Calculated properties

- beta-Si3N4 (P63/m), interstitial O next to interstitial O, net spin 0 μB at charge 0 and 1 μB at charge -1, in a metastable form at charge -1: HSE06 (-/0) level relative to the valence band maximum 2.13 eV, (-/0) level's depth below the conduction band minimum 3.64 eV
- BN (F-43m), Mg on B's site, net spin 1 μB at charge 0 and 0 μB at charge -1: HSE06 (-/0) level relative to the valence band maximum 0.62 eV, (-/0) level's depth below the conduction band minimum 5.17 eV
- cubic ordered In0.25Al0.75P (P-43m), tantalum dopant on an aluminum site (Ta_Al), ordered phase of the alloy: DD-RSH-CAM (remark: spin-orbit coupling matters here, and is left out; less sure for a partly filled d or f shell) (+/2+) level relative to the valence band maximum 0.63 eV, (+/2+) level's depth below the conduction band minimum 1.91 eV, (0/+) level relative to the valence band maximum 1.38 eV, (0/+) level's depth below the conduction band minimum 1.17 eV
- cubic magnesium oxide (Fm-3m), defect pair of a gallium dopant on a magnesium site and a lithium dopant on a magnesium site (Ga_Mg–Li_Mg), ground-state structure at each charge state q: r2SCAN (remark: the pair may not be bound; not checked against measurements) (2-/0) level relative to the valence band maximum 5.32 eV, rate of change with pressure of ET − EV for the (0/-2) level 56 meV/GPa, pressure coefficient of the depth of the (0/-2) charge transition level below the conduction band edge 5 meV/GPa
- baddeleyite-type hafnium oxide, defect pair of a titanium dopant on a hafnium site and lithium at an interstitial site (Ti_Hf–Li_i), spin-polarized, total moment 1 μB at charge state 0 and 2 μB at charge state -1: r2SCAN (remark: this method missed its lab check) (-/0) level relative to the valence band maximum 4.05 eV, (-/0) level's depth below the conduction band minimum 0.54 eV
- Fe substituting for Hf in free-standing monolayer 1T-HfSe2: dielectric-dependent range-separated hybrid r2SCAN (remark: such values missed their lab check) (2-/-) level relative to the valence band maximum 1.62 eV, (2-/-) level's depth below the conduction band minimum 0.43 eV, defect level ε(-1/-2) with respect to the vacuum level -4.87 eV
- 4H-silicon carbide (P6_3mc), zinc dopant on a silicon site (Zn_Si), hexagonal Si site, spin moment 1 μB in charge state -1 and 0 μB in charge state -2: HISS (remark: this method missed its lab check) (2-/-) level relative to the valence band maximum 1.52 eV, (2-/-) level's depth below the conduction band minimum 2.16 eV
- β-Ga2O3 (C2/m), P on O's site, on the O site with 4 Ga neighbours at a mean 2.01 Å, net spin 1 μB at charge +4 and 0 μB at charge +3: HSE06 (remark: it has rearranged away from the named sites; one charge is never the lowest (negative U); the same atoms are lower as another defect; an unsure charge correction) (3+/4+) level relative to the valence band maximum 1.58 eV, (3+/4+) level's depth below the conduction band minimum 2.63 eV
- interstitial atom of H sitting inside the free-standing GaS monolayer: HSE06 (remark: one charge is never the lowest in HSE06 (negative U); such values missed their lab check) (0/+) level relative to the valence band maximum 2.16 eV, (0/+) level's depth below the conduction band minimum 1.07 eV, defect level ε(+1/0) with respect to the vacuum level -4.61 eV, (-/0) level relative to the valence band maximum 1.67 eV, (-/0) level's depth below the conduction band minimum 1.57 eV, defect level ε(0/-1) with respect to the vacuum level -5.10 eV
- cubic ordered ZnSe0.25S0.75 (P-43m), platinum at an interstitial site (Pt_i), ordered phase of the alloy: G0W0 from r2SCAN + r2SCAN relaxation energies (remark: a lower state may be missing; spin-orbit coupling matters here, and is left out; less sure for a partly filled d or f shell; the host's gap may be too narrow; not converged with the cell's size; not checked against measurements) (+/2+) level relative to the valence band maximum 0.64 eV, (0/+) level relative to the valence band maximum 0.95 eV
- zinc-blende SiGe (F-43m), vacancy of Ge next to interstitial H, an ordered alloy, net spin 1 μB at charge 0 and 0 μB at charge -1: DD-r2SCAN (remark: the same atoms are lower as another defect; the spin is unsure) (-/0) level relative to the valence band maximum 0.50 eV, (-/0) level's depth below the conduction band minimum 0.60 eV
- sellaite (magnesium fluoride), vanadium dopant on a magnesium site: r2SCAN with HSE06 band edges (remark: less sure for a partly filled d or f shell; the host's gap may be too narrow; this method missed its lab check) (0/+) level relative to the valence band maximum 4.96 eV, (0/+) level's depth below the conduction band minimum 4.50 eV
- rhombohedral LaAlO3 (R-3c), interstitial P: DD-RSH-CAM (remark: a lower state may be missing; r2SCAN misplaces the host's 4f levels; an unsure finite-size correction; the host's gap may be too wide; this method missed its lab check) (3+/5+) level relative to the valence band maximum 2.96 eV, (3+/5+) level's depth below the conduction band minimum 3.46 eV
- luzonite-type Ga0.75Al0.25As, germanium dopant on an aluminum site (Ge_Al), ordered phase of the alloy: G0W0 from r2SCAN + r2SCAN relaxation energies (remark: not converged with the cell's size; not checked against measurements) (0/+) level relative to the valence band maximum 1.80 eV
- adatom of vanadium on free-standing monolayer 2H-MoS2: dielectric-dependent range-separated hybrid r2SCAN (remark: such values missed their lab check) (+/2+) level relative to the valence band maximum 0.33 eV, (+/2+) level's depth below the conduction band minimum 2.42 eV, defect level ε(+2/+1) with respect to the vacuum level -6.33 eV, (0/+) level relative to the valence band maximum 1.54 eV, (0/+) level's depth below the conduction band minimum 1.22 eV, defect level ε(+1/0) with respect to the vacuum level -5.12 eV
- CuAu-I ordered In0.5Ga0.5As (P-4m2), defect pair of a sulfur dopant on an arsenic site and the indium vacancy (S_As–V_In), ordered alloy, ground-state structure in each charge state: HSE06 (remark: the spin is unsure; not checked against measurements) (-/0) level relative to the valence band maximum 0.17 eV, rate of change with pressure of ET − EV for the (0/-1) level -38 meV/GPa, pressure coefficient of the depth of the (0/-1) charge transition level below the conduction band edge 142 meV/GPa
- 2H-aluminum nitride, titanium dopant on an aluminum site (Ti_Al), spin-polarized, total moment 0 μB at charge state +1 and 1 μB at charge state 0: HISS (remark: this method missed its lab check) (0/+) level relative to the valence band maximum 3.68 eV, (0/+) level's depth below the conduction band minimum 2.94 eV
- cubic ordered In0.75Al0.25As (P-43m), selenium dopant on an arsenic site (Se_As), ordered phase of the alloy: DD-RSH-CAM + a hydrogenic model with r2SCAN's band mass (remark: spin-orbit coupling matters here, and is left out; this method missed its lab check) (0/+) level relative to the valence band maximum 1.15 eV, (0/+) level's depth below the conduction band minimum 0.00 eV
- rutile GeO2 (P42/mnm), N on O's site, net spin 0 μB at charge +3 and 1 μB at charge +2: HISS (remark: it has rearranged away from the named sites; one charge is never the lowest (negative U); the same atoms are lower as another defect; this method missed its lab check) (2+/3+) level relative to the valence band maximum 1.30 eV, (2+/3+) level's depth below the conduction band minimum 3.74 eV
- cubic ordered Ga0.75Al0.25P (P-43m), platinum dopant on an aluminum site (Pt_Al), ordered phase of the alloy: r2SCAN with HSE06 band edges (remark: spin-orbit coupling matters here, and is left out; less sure for a partly filled d or f shell; a lower state may be missing) (2-/-) level relative to the valence band maximum 1.66 eV, (2-/-) level's depth below the conduction band minimum 0.63 eV
- tetragonal ordered AlSb0.5As0.5 (P-4m2), lead dopant on an aluminum site (Pb_Al), ordered phase of the alloy: HSE06 (remark: spin-orbit coupling matters here, and is left out; this method missed its lab check) (0/+) level relative to the valence band maximum 1.05 eV, (0/+) level's depth below the conduction band minimum 0.29 eV
- wurtzite beryllium oxide, rhenium dopant on a beryllium site (Re_Be): DD-RSH-CAM (remark: spin-orbit coupling matters here, and is left out; less sure for a partly filled d or f shell; the host's gap may be too wide) (-/0) level relative to the valence band maximum 7.95 eV, (-/0) level's depth below the conduction band minimum 3.71 eV, (4-/3-) level relative to the valence band maximum 9.96 eV, (4-/3-) level's depth below the conduction band minimum 1.70 eV, (5-/4-) level relative to the valence band maximum 10.27 eV, (5-/4-) level's depth below the conduction band minimum 1.40 eV
- tausonite (strontium titanate), arsenic dopant on an oxygen site (As_O): r2SCAN with HSE06 band edges (remark: a charge may not be stable; the host's gap is unsure; this method missed its lab check) (5+/6+) level relative to the valence band maximum 0.70 eV, (5+/6+) level's depth below the conduction band minimum 2.63 eV
- ZnTe (F-43m), Rh on Zn's site: HSE06 (remark: spin-orbit coupling matters here, and is left out; less sure for a partly filled d or f shell) (-/0) level relative to the valence band maximum 1.14 eV, (-/0) level's depth below the conduction band minimum 1.18 eV